Formula & Space group & Case & Functional & Remark & Result & observed \\
\hline
monoclinic SiO$_{2}$ & C2, #5 & neutral oxygen monovacancy (V$_{O}$) (site 1 of 5), 24-atom cell, O-rich & SevenNet-0 (machine-learned potential) & - & formation energy 5.7 eV & - \\
InAlO3 & R3c & - & MACE-MPA-0 (machine-learned potential) & - & formation energy -2.4 eV per atom & - \\
trigonal ordered GeS$_{0.5}$Se$_{1.5}$ & P3m1, #156 & substitutional antimony impurity at the selenium site (Sb$_{Se}$) (site 1 of 3), 1 in 12 & PBE+D3(BJ) & - & substitution energy 0.2 eV & - \\
3R-MoSe2 & R3m & neutral Mo vacancy, 36-atom cell & LDA & doubtful: the moment doesn't fit the electron count, so bands are partly filled on this k-mesh & net spin moment of the cell 1.142 μB; largest spin moment on one atom 0.206 μB & - \\
HfGeSi4N8 & Pm & - & LDA & - & hole mass (harmonic mean over directions) 1.268 m_e & - \\
PbSnS2 & R-3m & (10-10) surface, 7.1 Å film & LAK & - & ionization energy 5.1 eV & - \\
rhombohedral Li$_{4}$Ag$_{2}$PbBi & R3m, #160 & - & PBEsol & - & volume 19 Å³ per atom & - \\
Ta2WVO8 & P2/m & - & SevenNet-l3i5 (machine-learned potential) & doubtful: it relaxed to a cell whose proportions differ from the given one's by over 8% & highest zone-centre vibration of the computed cell 740.5 cm⁻¹ & - \\
Cu3Sn & P63/mmc & (0001) surface, 8.6 Å film & PBE & - & work function 4.4 eV & - \\
monoclinic Ga$_{2}$AlN$_{3}$ & Cm, #8 & substitutional carbon impurity at the nitrogen site (C$_{N}$) (site 3 of 6), 1 in 18 & PBE & - & lattice constant a 11.78 Å; lattice constant b 3.186 Å; lattice constant c 7.603 Å; mean distance from the doped site to its 4 nearest neighbours 1.970 Å; change in volume per atom 0.773 % & - \\
wurtzite InSb (11$\bar{2}$0) & - & 6.9 Å film & PBE & - & calculated smallest direct gap 1.087 eV & bulk InSb (F-43m): band gap = 0.17 eV (298 K, direct) \\
CuPt-ordered Ga$_{0.5}$Al$_{0.5}$As (11$\bar{2}$0) & - & 8.1 Å film & HSEsol & - & ionization energy 5.6 eV & - \\
trigonal SnSi$_{2}$Ge$_{3}$ & P3m1, #156 & - & PBEsol & - & formation energy 0.1 eV per atom & - \\
monoclinic TiMoS$_{4}$ & Pm, #6 & two-dimensional structure, 2 layers & LDA & - & density of states within about 0.2 eV of the Fermi level 0.548 states/eV per atom & - \\
CsNaPdI2Br4 & I-4m2 & - & HSE06+D3(BJ) & doubtful: the k-points may have missed a band edge, or a crossing of bands & calculated band gap 1.3 eV & - \\
monoclinic Pb$_{3}$Ti$_{2}$SnO$_{9}$ & Pm, #6 & - & PBE & - & lattice constant a 6.247 Å; lattice constant b 3.863 Å; lattice constant c 9.144 Å & - \\